Calculated properties

Formula & Case & Functional & Remark & ΔH(298 K) relative to separated reactants [kJ mol⁻¹] \\
\hline
product complex of the gas-phase ligand exchange AlHF2 + AlH3 → AlH2F + AlH2F & spin-zero state & ωB97M-V//ωB97X-D3(BJ) & not checked against measurements & -183.3 \\
the reactant complex of the gas-phase silylation MoI4 + Si2H6 → Mo(SiH3)I3 + SiH3I & triplet & PW6B95-D3(BJ)//ωB97X-D3(BJ) & not checked against measurements & -17.0 \\
the product complex of the gas-phase ligand exchange Cu(dmap)2 + AlCl3 → Cu(dmap)Cl + Al(dmap)Cl2 & doublet; dmap: 1-dimethylamino-2-propoxide & r2SCAN-D4//ωB97X-D3(BJ) & not checked against measurements & -313.6 \\
product complex for the gas-phase abstraction reaction InF$_{3}$ + GeH$_{3}$ → InF$_{2}$ + GeH$_{3}$F & doublet state & ωB97M-V//ωB97X-D3(BJ) & not checked against measurements & -167.3 \\
the reactant complex of the gas-phase ligand exchange GaF3 + SiH(CH3)3 → GaHF2 + SiF(CH3)3 & singlet & r2SCAN-D4//ωB97X-D3(BJ) & not checked against measurements & -76.8 \\
reactant complex of the gas-phase reaction Ru(C2H5)Cp(CO)2 + Si(CH3)(OSiH3)3 → Ru(C2H5)(CH3)(CO)2 + Si(OSiH3)3(cyclo[CHCHCHCHCH]) & singlet; second reactant: a molecular model of a methyl; surface modeled: a low-k organosilicate & ωB97M-V//ωB97X-D3(BJ) & not checked against measurements & -24.8 \\
pre-abstraction complex for NiCl$_{2}$ + GeH$_{3}$ → NiCl + GeH$_{3}$Cl (gas phase) & doublet state & PBE0-D3(BJ)//ωB97X-D3(BJ) & not checked against measurements & -152.3 \\
the reactant complex of the gas-phase protolysis TaBr5 + (CH3)3CNH2 → Ta((CH3)3CNH)Br4 + HBr & singlet & PW6B95-D3(BJ)//ωB97X-D3(BJ) & not checked against measurements & -120.8 \\
the reactant complex of the gas-phase abstraction Rh(EtCp)(chd) + CH3 → Rh(cyclo[C(CHCH3)CHCHCHCH])(chd) + CH4 & doublet; chd: 1,3-cyclohexadiene & r2SCAN-D4//ωB97X-D3(BJ) & not checked against measurements & -5.4 \\
the reactant complex of the gas-phase abstraction Sc(Me-amd)3 + CH3 → Sc(CH3NC(CH2)NCH3)(Me-amd)2 + CH4 & doublet; Me-amd: N,N'-dimethylacetamidinate & r2SCAN-D4//ωB97X-D3(BJ) & not checked against measurements & -8.1 \\
prereaction complex for gas-phase formation of Ta(CH$_{3}$O)$_{2}$Br$_{3}$ and HBr from Ta(CH$_{3}$O)Br$_{4}$ and CH$_{3}$OH by protonolysis & spin-zero state & ωB97M-V//ωB97X-D3(BJ) & not checked against measurements & -96.4 \\
the product complex of the gas-phase abstraction TiCl4 + GeH3 → TiCl3 + GeH3Cl & doublet & r2SCAN-D4//ωB97X-D3(BJ) & not checked against measurements & -45.9 \\
association complex formed by GaF$_{3}$ and SiH$_{2}$I$_{2}$ in the gas phase before they exchange ligands to yield GaF$_{2}$I and SiH$_{2}$FI & spin-zero state & PW6B95-D3(BJ)//ωB97X-D3(BJ) & not checked against measurements & -62.0 \\
prereaction complex for gas-phase formation of B(OH)$_{3}$ and HBr from BBr(OH)$_{2}$ and H$_{2}$O by protonolysis & spin-zero state & PBE0-D3(BJ)//ωB97X-D3(BJ) & not checked against measurements & -31.6 \\
reactant complex of the gas-phase protolysis TaHCp2(OH)2 + H2O → TaCp2(OH)3 + H2 & spin-zero state & PBE0-D3(BJ)//ωB97X-D3(BJ) & not checked against measurements & -32.5 \\
reactant complex of the gas-phase ligand exchange AlH(CH3)2 + Al(N(CH3)2)3 → AlH(N(CH3)2)(CH3) + Al(N(CH3)2)2(CH3) & spin-zero state & PBE0-D3(BJ)//ωB97X-D3(BJ) & not checked against measurements & -177.8 \\